Calculations on monoclinic In2O3 (100) in C2/m (t_film = 6.4 Å) with LDA (remark: doubtful: it includes the strain energy of another functional's geometry) yield a surface energy of 0.85 J m-2.
With MACE-MPA-0 (machine-learned potential), we obtain for hexagonal AgCo in P-6m2 a Voigt–Reuss–Hill shear modulus of 47.20 GPa, a Young's modulus (Voigt–Reuss–Hill average) of 126.8 GPa, an elastic modulus C11 of 240.3 GPa, an elastic modulus C12 of 145.4 GPa, an elastic modulus C13 of 67.63 GPa and an elastic modulus C33 of 197.5 GPa.
Calculations on hcp Sr in P63/mmc with r²SCAN (remark: doubtful) yield a N(E) within ~0.4 eV of E_F of 1.326 states/eV per atom.
Calculations on a sheet of 2H-LaBr2 in P63/mmc (2 layers) with LDA yield a N(E) within ~0.2 eV of E_F of 1.457 states/eV per atom.
With r²SCAN, we obtain for a neutral missing B atom (next to 5 B and 1 P) in rhombohedral B6P in R-3m (28-atom supercell, P-rich conditions) (remark: doubtful: it includes the strain energy of another functional's geometry) a formation enthalpy of 4.82 eV.
Calculations on the (010) surface of Hf4ZrN5 in Immm (4.5 Å film) with PBEsol yield a computed E_g of 0.00 eV.
With PBEsol, we obtain for monoclinic ordered Sc0.8In0.2N (100) in C2/m (t_film = 13.8 Å) a surface energy of 3.32 J m-2.
Calculations on a two-dimensional crystal of rhombohedral CdSiSeTe2 in R3m (2 monolayers) with rev-vdW-DF2 (remark: doubtful) yield a work function of 4.85 eV.
With PBEsol, we obtain for MnFePdNi in Pmm2 a net magnetic moment μ of 1.80 μB/atom.
With PBEsol, we obtain for monoclinic Sb2SSeTe (010) in P21/m (t_film = 8.1 Å) an electron affinity (EA) of 3.84 eV.
Calculations on neutral antisite In on the Ga sublattice in a sheet of ordered In0.5Ga0.5Se (supercell of 32 atoms) with PBE yield an electron affinity (EA) of 4.31 eV.
Calculations on a sheet of Ge2BiSb3Te8 in Cm (2 layers) with rev-vdW-DF2 (remark: doubtful) yield a work function of 4.42 eV.